DFT results

rhombohedral Fe2Ni2AsP [R-3m, rhombohedral] / PET-OMat-S (machine-learned potential) / B0 172 GPa
trigonal AlGaSb2 [P3m1, trigonal] / DFT-PBEsol / B0 53 GPa
W4Se7Te [Pm] / MACE-MPA-0+D3(BJ) (machine-learned potential) / B0 67 GPa
CoCu [P-6m2] / MACE-MPA-0 (machine-learned potential) / B0 162 GPa
In4GaAlN6 [Cm] / GFN1-xTB (tight binding) / B0 83 GPa
tetragonal Pt2GeSi [P4mm, tetragonal] / DFT-PBEsol / B0 182 GPa
monoclinic Mg3STe2 [C2/m, monoclinic] / PET-OMat-S (machine-learned potential) / B0 53 GPa
SnSiGe2 [P-4m2] / GFN1-xTB (tight binding) / B0 72 GPa
rhombohedral La4HfZr3O14 [R-3m, rhombohedral] / MACE-MPA-0 (machine-learned potential) / B0 166 GPa
KSn2AsBr2 [P-6m2] / DFT-PBEsol / B0 32 GPa
trigonal In2PSb [P3m1, trigonal] / DFT-PBEsol / B0 51 GPa
TlGa3Ge4Te4 [Cm] / PET-OMat-S+D3(BJ) (machine-learned potential) / B0 32 GPa
monoclinic TaWCN [Cm, monoclinic] / MACE-MPA-0 (machine-learned potential) / B0 361 GPa
monoclinic In6SbAs4P [Cm, monoclinic] / DFT-r2SCAN / B0 56 GPa
tetragonal HfGeSi4N8 [I-4, tetragonal] / GFN1-xTB (tight binding) / B0 172 GPa
L12 Ag3Au / RPBE / B0 80 GPa
rhombohedral Li2MgSnGe2 [R3m, rhombohedral] / PET-MAD-S 1.6 (machine-learned potential) / B0 43 GPa
ZnHgIn4S8 [F-43m] / DFT-PBE / B0 65 GPa
monoclinic HfZrBr4Cl4 [P2, monoclinic] / PET-OMAD-S+D3(BJ) (machine-learned potential) / B0 14 GPa
rhombohedral ZrSiC2 [R3m, rhombohedral] / SevenNet-0 (machine-learned potential) (remark: doubtful: the cell is unstable against strain in DFT) / B0 175 GPa
SnSeS [Imma] / DFT-r2SCAN / B0 41 GPa
rhombohedral PbCdF4 [R-3m, rhombohedral] / PET-MAD-S 1.6 (machine-learned potential) / B0 88 GPa
cubic SiGe [Fm-3m, cubic] / GFN1-xTB (tight binding) / B0 110 GPa
Cd2Zn3S4Te [R3m] / PET-OMat-S (machine-learned potential) / B0 53 GPa